DFT results

When the reaction SiH2Cl2(g) → SiHCl2* + H* (dissociative adsorption) at two bonded surface atoms (bare Ge and bare Ge) on otherwise H-covered Si(110) (1.25 nm² cell) is calculated with transition-state theory on HSE06-D3(BJ)//r²SCAN+rVV10 with a ωB97M-V cluster correction (remark: r2SCAN+rVV10 missed its lab check on barriers), the lg(r/s⁻¹) per free surface site, gas → TS, 1 Torr, 400 °C is -1.8, the lg(r/s⁻¹) per free surface site, gas → TS, 1 Torr, 600 °C is -1.1, the lg(r/s⁻¹) per free surface site, gas → TS, 1 Torr, 800 °C is -0.6, the lg(r/s⁻¹) per free surface site, gas → TS, 1 Torr, 1000 °C is -0.3, the log10 of the surface reaction rate constant in s⁻¹, starting from the adsorbed state, at 400 °C is 5.8 and the log10 of the surface reaction rate constant in s⁻¹, starting from the adsorbed state, at 600 °C is 7.1.
We ran transition-state theory on RPBE//r²SCAN+rVV10 on the etch step (*Si)(*SiH)2SiH + H2O(g) → (*Si)(*SiH)SiH(OH) + *SiH2 (H2O breaking the Si-Si chain bond) on slab of Si(110) whose top-layer atoms are each capped with one H (1.25 nm² cell) (remark: r2SCAN+rVV10 missed its lab check on barriers) and found that its common logarithm of the rate in s⁻¹ per empty site for crossing the barrier from the gas at 1 Torr and 25 °C is -33.2, its common logarithm of the rate in s⁻¹ per empty site for crossing the barrier from the gas at 1 Torr and 250 °C is -17.9 and its common logarithm of the rate in s⁻¹ per empty site for crossing the barrier from the gas at 1 Torr and 600 °C is -9.7.
We ran transition-state theory on r²SCAN+rVV10 on the etch step (*O)2SiF2 + CHF3(g) → (*O)SiF3 + *OCHF2 (CHF3 breaking the Si-O back bond; once the site has reacted with 1 HF) on (101)-oriented α-cristobalite SiO2 with 4.9 single surface silanol groups per square nanometer (1.63 nm² cell) (remark: this method missed its lab check on barriers) and found that its common logarithm of the rate in s⁻¹ per empty site for crossing the barrier from the gas at 1 Torr and 25 °C is -32.9, its common logarithm of the rate in s⁻¹ per empty site for crossing the barrier from the gas at 1 Torr and 250 °C is -18.2, its common logarithm of the rate in s⁻¹ per empty site for crossing the barrier from the gas at 1 Torr and 600 °C is -10.2, its log10 k (k in s⁻¹, reaction from the adsorbed state, 25 °C) is -26.6, its log10 k (k in s⁻¹, reaction from the adsorbed state, 250 °C) is -10.2 and its log10 k (k in s⁻¹, reaction from the adsorbed state, 600 °C) is -1.5.